Calculated properties

When Ge at the Ir/TiN coincidence phase boundary with (111) planes facing each other and Ti-terminated TiN (1 solute per 1.02 nm², 16:13 surface unit cell match, twist angle 13.9°, TiN strain 0.8% and 0.8%) is calculated with PBEsol (remark: the same calculation in r2SCAN missed its lab check; an idealized interface, with no sites tried inside the TiN; the conductor would break within itself first), the Rice-Wang change in the work of separation per solute atom (negative if embrittling) (solute on the Ir fracture surface) is -1.53 eV. We ran RPBE on Ni at the Σ3 (112)[1-10] symmetric tilt grain boundary in fcc Al (one solute atom per 0.78 nm²) (remark: only its sign in r2SCAN was checked against measurements; may depend on the cell's size) and found that its Rice-Wang change in the work of separation per solute atom (negative if embrittling) (solute left where the cleavage finds it) is 0.82 eV. When Ta at the W Σ3 (111) symmetric tilt GB with [1-10] tilt axis (bcc) (1 solute atom per 0.70 nm²) is calculated with RPBE (remark: only its sign in r2SCAN was checked against measurements), the Rice-Wang change in the work of separation per solute atom (negative if embrittling) (solute at its most stable site on either fracture surface) is 0.08 eV. When Ti_Al at the CSL interface between NiAl(110) and bcc Ta(110) (interfacial solute density of one atom per 0.70 nm², 2:3 surface cells in coincidence at 0°, tantalum layer strained by 0.1% and 0.1%) is calculated with RPBE (remark: the same calculation in r2SCAN missed its lab check; an idealized interface, with no sites tried inside the Ta; the conductor would break within itself first), the Rice-Wang change in the work of separation per solute atom (negative if embrittling) (solute on the NiAl fracture surface) is -0.07 eV. When manganese substituted on a Si site at the CSL interface between C54-type TiSi₂(001) and Ta-terminated WC-type TaN(0001) (one solute atom in 1.38 nm², cells matched 7:19 at the surfaces, in-plane twist 4.2°, TaN strains -1.2% and -1.8%, abc setting ordered shortest to longest) is calculated with RPBE (remark: the same calculation in r2SCAN missed its lab check; an idealized interface, with no sites tried inside the TaN; may depend strongly on the coverage; the conductor would break within itself first), the Rice-Wang change in the work of separation per solute atom (negative if embrittling) (solute on the TiSi2 fracture surface) is 0.09 eV. When Sb substituting for Si at the coincidence interface of tetragonal MoSi2(110) with N-terminated wurtzite AlN(000-1) (one solute atom per 0.71 nm², matched at 4:9 surface cells, rotated by 0.1°, AlN strained by -2.8% and -3.1%) is calculated with PBEsol (remark: the same calculation in r2SCAN missed its lab check; an idealized interface, with no sites tried inside the AlN; may depend strongly on the coverage; the conductor would break within itself first; the fracture surfaces are metastable), the Rice-Wang change in the work of separation per solute atom (negative if embrittling) (solute on the MoSi2 fracture surface) is -1.96 eV. When W substituting for Al at the coincidence interface of Al-terminated θ-CuAl2(001) with Ti(0001) (one solute atom per 1.08 nm², matched at 3:15 surface cells, rotated by 15°, Ti strained by 0.1% and -3.6%) is calculated with r²SCAN (remark: this method missed its lab check; an idealized interface, with no sites tried inside the Ti; the partner has distorted; the host has moments that may be an artifact; the interface was relaxed in a higher electronic state; the conductor would break within itself first; the fracture surfaces are metastable), the Rice-Wang change in the work of separation per solute atom (negative if embrittling) (solute on the CuAl2 fracture surface) is 1.00 eV and the change in the work of separation per area (solute on the CuAl2 fracture surface) is 0.15 J/m². When Pd solute atom at a CSL interface of Cu(111) and Ti(0001) (interfacial solute density of one atom per 0.66 nm², 4:3 surface cells in coincidence at 30°, titanium layer strained by -0.6% and -0.6%) is calculated with PBEsol (remark: the same calculation in r2SCAN missed its lab check; an idealized interface, with no sites tried inside the Ti; the conductor would break within itself first), the Rice-Wang change in the work of separation per solute atom (negative if embrittling) (solute on the Ti fracture surface) is -0.31 eV. We ran r²SCAN+rVV10 on Ru on the Co sublattice at the coincidence-matched interface of Si-terminated CoSi₂(111) and bilayer graphene (one solute per 1.10 nm² of interface, 3:7 surface-cell match, rotation angle 10.9°, graphene under 0.1% and 0.1% in-plane strain) (remark: the same calculation in r2SCAN missed its lab check; an idealized interface, with no sites tried inside the graphene) and found that its Rice-Wang change in the work of separation per solute atom (negative if embrittling) (solute on the CoSi2 fracture surface) is 0.00 eV and its change in the work of separation per area (solute on the CoSi2 fracture surface) is 0.00 J/m². When Cl substituting for Ni at the coincidence interface of Si-terminated NiSi2(111) with Ta-terminated WC-type TaN(0001) (one solute atom per 0.88 nm², matched at 7:12 surface cells, rotated by 10.9°, TaN strained by -1% and -1%) is calculated with r²SCAN (remark: this method missed its lab check; an idealized interface, with no sites tried inside the TaN; the host has moments that may be an artifact; the conductor would break within itself first), the Rice-Wang change in the work of separation per solute atom (negative if embrittling) (solute on the TaN fracture surface) is -4.45 eV and the change in the work of separation per area (solute on the TaN fracture surface) is -0.81 J/m². We ran RPBE on Cr at the Rh/TiN coincidence phase boundary with (111) planes facing each other and Ti-terminated TiN (1 solute per 1.00 nm², 16:13 surface unit cell match, twist angle 13.9°, TiN strain -0.4% and -0.4%) (remark: the same calculation in r2SCAN missed its lab check; an idealized interface, with no sites tried inside the TiN; the conductor would break within itself first) and found that its Rice-Wang change in the work of separation per solute atom (negative if embrittling) (solute on the Rh fracture surface) is -0.35 eV. When Al substituting for Ni at the coincidence interface of Pnma NiSi(010) with Ta-terminated WC-type TaN(0001) (one solute atom per 1.42 nm², matched at 5:19 surface cells, rotated by 7.4°, TaN strained by 3.5% and -3%) is calculated with r²SCAN (remark: this method missed its lab check; an idealized interface, with no sites tried inside the TaN; the host has moments that may be an artifact; the conductor would break within itself first), the Rice-Wang change in the work of separation per solute atom (negative if embrittling) (solute on the NiSi fracture surface) is -0.58 eV and the change in the work of separation per area (solute on the NiSi fracture surface) is -0.07 J/m².